{"compound": "gaseous SeO2(OH)", "system": "name: hydroxodioxoselenium", "method": "binary-encounter-Bethe (BEB) theory on Hartree-Fock orbitals with an ωB97M-V threshold", "remark": "not checked against measurements; its ionization threshold is unsure", "maximum total electron-impact ionization cross section [Å²]": 6.94, "electron energy at which the ionization cross section peaks [eV]": 96}
{"compound": "gaseous SbHMe", "system": "name: hydrido(methyl)antimony", "method": "binary-encounter-Bethe (BEB) theory on Hartree-Fock orbitals with an ωB97M-V threshold", "remark": "not checked against measurements", "maximum total electron-impact ionization cross section [Å²]": 8.47, "electron energy at which the ionization cross section peaks [eV]": 57}
{"compound": "gaseous NbI2", "system": "name: niobium diiodide", "method": "binary-encounter-Bethe (BEB) theory on Hartree-Fock orbitals with an ωB97M-V threshold", "remark": "not checked against measurements; Hartree-Fock's electronic state may differ from DFT's", "maximum total electron-impact ionization cross section [Å²]": 15.3, "electron energy at which the ionization cross section peaks [eV]": 56}
{"compound": "gaseous BCl2(NCO)", "system": "name: dichloro(isocyanato)borane", "method": "binary-encounter-Bethe (BEB) theory on Hartree-Fock orbitals with an ωB97M-V threshold", "remark": "not checked against measurements", "maximum total electron-impact ionization cross section [Å²]": 11.1, "electron energy at which the ionization cross section peaks [eV]": 82}
{"compound": "gaseous TiHF", "system": "name: fluorohydridotitanium", "method": "binary-encounter-Bethe (BEB) theory on Hartree-Fock orbitals with an ωB97M-V threshold", "remark": "not checked against measurements; Hartree-Fock's electronic state may differ from DFT's", "maximum total electron-impact ionization cross section [Å²]": 5.14, "electron energy at which the ionization cross section peaks [eV]": 86}
{"compound": "gaseous Sn(dmamp)2", "system": "name: bis(1-dimethylamino-2-methyl-2-propoxo)tin", "method": "binary-encounter-Bethe (BEB) theory on Hartree-Fock orbitals with an ωB97M-V threshold", "remark": "not checked against measurements", "maximum total electron-impact ionization cross section [Å²]": 42.0, "electron energy at which the ionization cross section peaks [eV]": 77}
{"compound": "gaseous SeMe(iPr)", "system": "name: isopropyl(methyl)selenium", "method": "binary-encounter-Bethe (BEB) theory on Hartree-Fock orbitals with an ωB97M-V threshold", "remark": "not checked against measurements", "maximum total electron-impact ionization cross section [Å²]": 15.5, "electron energy at which the ionization cross section peaks [eV]": 68}
{"compound": "gaseous CH2OMe", "system": "name: methoxymethyl radical", "method": "binary-encounter-Bethe (BEB) theory on Hartree-Fock orbitals with an ωB97M-V threshold", "maximum total electron-impact ionization cross section [Å²]": 6.89}
{"compound": "gaseous CH3I", "system": "name: iodomethane", "method": "binary-encounter-Bethe (BEB) theory on Hartree-Fock orbitals with an ωB97M-V threshold", "remark": "not checked against measurements", "maximum total electron-impact ionization cross section [Å²]": 8.67, "electron energy at which the ionization cross section peaks [eV]": 58}
{"compound": "gaseous MnMe(CO)2", "system": "name: dicarbonyl(methyl)manganese", "method": "binary-encounter-Bethe (BEB) theory on Hartree-Fock orbitals with an ωB97M-V threshold", "remark": "not checked against measurements; Hartree-Fock's electronic state may differ from DFT's", "maximum total electron-impact ionization cross section [Å²]": 11.4, "electron energy at which the ionization cross section peaks [eV]": 87}
{"compound": "gaseous SrS", "system": "name: strontium monosulfide", "method": "binary-encounter-Bethe (BEB) theory on Hartree-Fock orbitals with an ωB97M-V threshold", "remark": "not checked against measurements", "maximum total electron-impact ionization cross section [Å²]": 14.4, "electron energy at which the ionization cross section peaks [eV]": 36}
{"compound": "gaseous SbOF2", "system": "name: difluorooxoantimony", "method": "binary-encounter-Bethe (BEB) theory on Hartree-Fock orbitals with an ωB97M-V threshold", "remark": "not checked against measurements", "maximum total electron-impact ionization cross section [Å²]": 6.26, "electron energy at which the ionization cross section peaks [eV]": 101}